Computed values

Task: estimate the DFT-r2SCAN result for Pd₅V₄ (I4/mmm).
Answer: bulk modulus 165 GPa

Task: estimate the DFT-r2SCAN result for Mo₃Si₄ (I4/mmm).
Answer: bulk modulus 228 GPa